DFT results

methylated a-SiO<sub>2</sub> representing SiOCH, with surface densities of 2.8 nm⁻² for Si-CH<sub>3</sub> and 1.4 nm⁻² for OH, reaction O-H* + Hf(NMe2)4 → O-Hf(NMe2)3* + HNMe2 (Hf(NMe2)4 = tetrakis(dimethylamido)hafnium) at a full inhibitor layer of bis(dimethylamino)dimethylsilane (bound by SiMe2(NMe2)2 + H* → SiC4H12N* + C2H7N; 0.7 per nm²), surface cell area 1.45 nm², p = 10 Pa / transition-state theory on rev-vdW-DF2//r²SCAN+rVV10 (remark: not checked against measurements; from a constrained structure, not a true saddle; one patch of a glass that a learned potential made; the slab may have a lower form; the top may be a constrained point on the way into the layer; with estimated vibrations) / Arrhenius activation energy for reaction from the adsorbed state (250 °C) 0.52 eV / log10 of the forward rate constant from the adsorbed state (s⁻¹) at 250 °C 4.9 / common logarithm of the rate coefficient for the reverse process (per second) at 250 °C 0.2 / log10 of the reaction probability per impingement at T = 250 °C -8.3
clean (0001) facet of Ru, reaction Ta(NMe2)5 → C10H29N5Ta* + H* (by C-H scission; Ta(NMe2)5 = pentakis(dimethylamido)tantalum) at a full inhibitor layer of (dimethylamino)trimethylsilane (bound by SiMe3(NMe2) → SiC5H14N* + ½ H2; 1.9 per nm²), surface cell area 1.57 nm², p = 10 Pa / transition-state theory on optB88-vdW//r²SCAN+rVV10 (remark: not checked against measurements; an unconfirmed saddle; the inhibitors move aside, over an unknown barrier; with estimated vibrations) / Arrhenius activation energy for reaction from the adsorbed state (250 °C) 0.60 eV / log10 of the forward rate constant from the adsorbed state (s⁻¹) at 250 °C 3.8 / common logarithm of the rate coefficient for the reverse process (per second) at 250 °C 12.9 / log10 of the reaction probability per impingement at T = 250 °C -9.3
amorphous HfO<sub>2</sub> surface bearing 6.7 OH groups per nm², reaction HfCl4 → HfCl3* + Cl* at a full inhibitor layer of (dimethylamino)trimethylsilane (bound by SiMe3(NMe2) + H* → SiC3H9* + C2H7N; 2.5 per nm²), less one molecule per cell,, surface cell area 1.19 nm², p = 10 Pa / transition-state theory on ωB97M-V//r²SCAN+rVV10 (remark: not checked against measurements; an unconfirmed saddle; one patch of a glass that a learned potential made; with estimated vibrations) / Arrhenius activation energy for reaction from the adsorbed state (250 °C) 1.04 eV / log10 of the forward rate constant from the adsorbed state (s⁻¹) at 250 °C 2.7 / log10 of the forward turnover frequency in s⁻¹ at 250 °C, neglecting the reverse reaction 2.7
a-Si<sub>3</sub>N<sub>4</sub> surface bearing 4.3 NH<sub>2</sub> groups and 4.3 NH groups per nm², reaction NH2* + EtSH → SEt* + NH3 (EtSH = ethanethiol), surface cell area 1.16 nm², p = 10 Pa / transition-state theory on optB88-vdW//r²SCAN+rVV10 (remark: r2SCAN+rVV10 missed its lab check on sticking probabilities; its edge-sharing tetrahedra may be unusually reactive; one patch of a glass that a learned potential made; the slab has a lower form) / Arrhenius activation energy for reaction from the adsorbed state (250 °C) 1.14 eV / log10 of the forward rate constant from the adsorbed state (s⁻¹) at 250 °C 0.8 / common logarithm of the rate coefficient for the reverse process (per second) at 250 °C 0.5 / log10 of the reaction probability per impingement at T = 250 °C -9.6
W(110) with a (2×1) array of threefold-coordinated O adatoms at a coverage of 0.5 ML, reaction Hf(NEtMe)4 → Hf(NEtMe)3* + NEtMe* (Hf(NEtMe)4 = tetrakis(ethylmethylamido)hafnium), surface cell area 1.13 nm², p = 10 Pa / transition-state theory on optB88-vdW//r²SCAN+rVV10 (remark: r2SCAN+rVV10 missed its lab check on sticking probabilities; crowded by its periodic images) / Arrhenius activation energy for reaction from the adsorbed state (250 °C) 0.09 eV / log10 of the forward rate constant from the adsorbed state (s⁻¹) at 250 °C 12.0 / common logarithm of the rate coefficient for the reverse process (per second) at 250 °C 3.8 / log10 of the forward turnover frequency in s⁻¹ at 250 °C, neglecting the reverse reaction 4.1
bare TiN(100), reaction MoCl5 → MoCl4* + Cl* at a full inhibitor layer of methanethiol (bound by MeSH → CH3S* + ½ H2; 6.2 per nm²), less one molecule per cell,, 1.78 nm² cell, gas at 10 Pa / transition-state theory on r²SCAN+rVV10 (remark: not checked against measurements; from a constrained structure, not a true saddle; its electronic state is in doubt; the adsorbed precursor is ionized, so this holds only at about one per cell; the rate leaves out the wait in a deeper state, so may be far too fast; the top may be a constrained point on the way into the layer; with estimated vibrations) / Arrhenius activation energy for reaction from the adsorbed state (400 °C) 0.07 eV / log10 of the frequency factor for reaction of the adsorbed molecule in s⁻¹ at 400 °C 12.2 / log10 of the forward rate constant from the adsorbed state (s⁻¹) at 400 °C 11.7 / log10 of the forward turnover frequency in s⁻¹ at 400 °C, neglecting the reverse reaction 4.1
H-passivated Si(100)-2×1 with each dimer atom bonded to one H, reaction Mo(C6H6)2 → Mo(C6H6)* + C6H6, surface cell area 1.18 nm², p = 10 Pa / transition-state theory on rev-vdW-DF2//r²SCAN+rVV10 (remark: this method missed its lab check on sticking probabilities; a lower path may exist; other bonds change too; the saddle covers only part of the step) / Arrhenius activation energy for reaction from the adsorbed state (250 °C) 1.54 eV / log10 of the forward rate constant from the adsorbed state (s⁻¹) at 250 °C -1.6 / common logarithm of the rate coefficient for the reverse process (per second) at 250 °C 3.2
clean (111) facet of Cu, reaction Hf(NMe2)4 → C8H23HfN4* + H* (by C-H scission; Hf(NMe2)4 = tetrakis(dimethylamido)hafnium) at a full inhibitor layer of benzotriazole (bound by benzotriazole → C6H4N3* + ½ H2; 4.7 per nm²), less one molecule per cell,, surface cell area 1.48 nm², p = 10 Pa / transition-state theory on rev-vdW-DF2//r²SCAN+rVV10 (remark: not checked against measurements; the inhibitors move aside, over an unknown barrier; with estimated vibrations) / Arrhenius activation energy for reaction from the adsorbed state (250 °C) 1.57 eV / log10 of the forward rate constant from the adsorbed state (s⁻¹) at 250 °C -5.2 / common logarithm of the rate coefficient for the reverse process (per second) at 250 °C 1.4 / log10 of the reaction probability per impingement at T = 250 °C -20.2
amorphous Al<sub>2</sub>O<sub>3</sub> surface bearing 7.2 OH groups per nm², reaction [C6H6N]* + Mo(CO)6 → [C6H6N]Mo(CO)5* + CO at a full inhibitor layer of aniline (bound by aniline + OH* → C6H6N* + H2O; 4.5 per nm²), less one molecule per cell,, surface cell area 1.11 nm², p = 10 Pa / transition-state theory on optB88-vdW//r²SCAN+rVV10 (remark: not checked against measurements; one patch of a glass that a learned potential made; the slab has a lower form; with estimated vibrations) / Arrhenius activation energy for reaction from the adsorbed state (250 °C) 1.69 eV / log10 of the forward rate constant from the adsorbed state (s⁻¹) at 250 °C -4.1 / common logarithm of the rate coefficient for the reverse process (per second) at 250 °C 6.6 / log10 of the reaction probability per impingement at T = 250 °C -15.6